Simulation summary

amorphous SiO2 with an OH coverage of 4.1 nm⁻², etch step (*O)2SiF(OH) + H2O(g) → (*O)SiF(OH)2 + *OH (H2O breaking the Si-O back bond), Si site, starting bonds (Å): F 1.59, O 1.59, O 1.61, O 1.63, cell 1.45 nm² by rev-vdW-DF2//r2SCAN+rVV10 (remark: r2SCAN+rVV10 missed its lab check on barriers; one patch of a glass that a learned potential made; one site of one small amorphous model; the reference surface relaxed to a lower form; the surface is metastable, as it has a lower form) -> activation energy Ea, referenced to the adsorbed state 1.41 eV, relative energy of the transition state, with the separated reactants as zero 0.69 eV, transition-state energy relative to the final state, ETS − EFS 0.75 eV
fluorine-passivated Si(100)-2×1 surface with one fluorine atom on each dimer atom, etch step (*Si)2(*SiF)Si• + HCl(g) → (*Si)2(*SiF)SiCl + H(g) (the dangling bond taking Cl from HCl), lateral cell size: 1.18 nm² by HSE06-D3(BJ)//r2SCAN+rVV10 with a ωB97M-V cluster correction (remark: r2SCAN+rVV10 missed its lab check on barriers; semilocal DFT tends to lower or remove radicals' barriers) -> forward barrier from the adsorbed state 1.14 eV, transition-state energy minus the sum of the isolated reactant energies 0.86 eV, backward barrier from the surface-bound products 0.49 eV, overall activation barrier including desorption (largest uphill energy difference from any state to a later one) 1.14 eV